formula; symmetry; case; method; longitudinal modulus, as AMSET was given it [GPa]
La3CuO6; P2/m, monoclinic; -; strained cells' stresses (r²SCAN+U); 199
Y4C3; I-43d; temperature: 600, bands: hse06, carriers: holes, doping: 19; strained cells' stresses (r²SCAN); 119
CsZnSb; P63/mmc, hexagonal; temperature: 600, bands: hse06, carriers: holes, doping: 19; strained cells' stresses (r²SCAN+rVV10); 55
Ag3TaSe4; P-43m, cubic; temperature: 900, carriers: electrons, doping: 19; strained cells' stresses (r²SCAN+rVV10); 36
zirconium diiodide; P63/mmc, hexagonal; temperature: 600, bands: hse06, carriers: holes, doping: 19; strained cells' stresses (r²SCAN+rVV10); 58
YAgTe2; P3m1; temperature: 900, bands: hse06, carriers: holes, doping: 19; strained cells' stresses (r²SCAN); 65
stannite Cu2ZnSiTe4; -; temperature: 600, bands: hse06, carriers: electrons, doping: 19; strained cells' stresses (r²SCAN); 94
TlInSe2; I4/mcm; -; strained cells' stresses (r²SCAN+rVV10); 54
Zn11SiSb10; P1, triclinic; temperature: 600, bands: hse06, carriers: holes, doping: 19; strained cells' stresses (r²SCAN); 105
CuAu2TaTe4; P-42c, tetragonal; -; strained cells' stresses (r²SCAN); 56
platinum diiodide; Pnnm, orthorhombic; temperature: 600, bands: hse06, carriers: electrons, doping: 19; strained cells' stresses (r²SCAN); 18
Rb2InGaTe4; I-42m, tetragonal; temperature: 600, bands: hse06, carriers: electrons, doping: 19; strained cells' stresses (r²SCAN+rVV10); 39
KInSb3P; P21/m, monoclinic; -; strained cells' stresses (r²SCAN); 47
KHf2SbS6; C2/m, monoclinic; temperature: 600, bands: hse06, carriers: electrons, doping: 21; strained cells' stresses (r²SCAN+rVV10); 54
Zn13Sb10; C2; temperature: 600, bands: hse06, carriers: holes, doping: 19; strained cells' stresses (r²SCAN); 99
ZnSb2; P21/c, monoclinic; temperature: 600, bands: hse06, carriers: holes, doping: 19; strained cells' stresses (r²SCAN); 77
In2GeS; I-42d, tetragonal; temperature: 900, bands: hse06, carriers: holes, doping: 19; strained cells' stresses (r²SCAN); 82
ZrAuAl; F-43m, cubic; temperature: 900, bands: hse06, carriers: holes, doping: 19; strained cells' stresses (r²SCAN); 208
LuSc5Au6Sb8; I-4, tetragonal; temperature: 600, bands: hse06, carriers: electrons, doping: 19; strained cells' stresses (r²SCAN+rVV10); 147
K2AuBi; Cmcm, orthorhombic; temperature: 600, bands: hse06, carriers: electrons, doping: 19; strained cells' stresses (r²SCAN+rVV10); 29
CdZnAs2P2; C2221, orthorhombic; temperature: 600, bands: hse06, carriers: electrons, doping: 19; strained cells' stresses (r²SCAN); 94
copper tantalum telluride; P-43m, cubic; temperature: 300, bands: hse06, carriers: holes, doping: 19; strained cells' stresses (r²SCAN+rVV10); 71
LiMoO2; P-1, triclinic; temperature: 900, bands: hse06, carriers: electrons, doping: 19; strained cells' stresses (r²SCAN); 299
BaSnGeSbAs; R3m, rhombohedral; -; strained cells' stresses (r²SCAN+rVV10); 86
actinium phosphide; Fm-3m, cubic; temperature: 900, bands: hse06, carriers: electrons, doping: 19; strained cells' stresses (r²SCAN); 129
Ag3Sn2Si3P6; I-43m, cubic; temperature: 900, bands: hse06, carriers: holes, doping: 19; strained cells' stresses (r²SCAN); 128
Cu2HfTe3; C2/m, monoclinic; temperature: 600, bands: hse06, carriers: holes, doping: 19; strained cells' stresses (r²SCAN+rVV10); 89
PbSb2Te4; R-3m, rhombohedral; temperature: 600, bands: hse06, carriers: holes, doping: 19; strained cells' stresses (r²SCAN+rVV10); 62
BaMg2Bi2; Pnma, orthorhombic; temperature: 600, bands: hse06, carriers: electrons, doping: 19; strained cells' stresses (r²SCAN+rVV10); 61
Ge5Te4Se; R3m, rhombohedral; temperature: 600, bands: hse06, carriers: electrons, doping: 19; strained cells' stresses (r²SCAN+rVV10); 69
CaMg4SnBi2; P63/mmc, hexagonal; -; strained cells' stresses (r²SCAN); 70
CuCdAuSiTe4; Pc, monoclinic; -; strained cells' stresses (r²SCAN+rVV10); 82